Computed values

formula, case, method, Si-Ge Wiberg bond order (bond to the leaving group), intrinsic atomic orbital charge on the central Si [e], intrinsic atomic orbital charge on the leaving Ge [e]
"the first intermediate in the aqueous oxidation of the Si-Ge bond of Si(OH)-Ge at a corner of a ten-atom cage cut from silicon and capped with H, as on a (111) face, with Si elsewhere (a cluster model of SiGe) by H2O2", "3 further explicit waters, etchant at 1 mol/L, multistep oxidation; at this point: adduct", ωB97M-V/SMD//B3LYP-D4, 0.69, 0.77, -0.14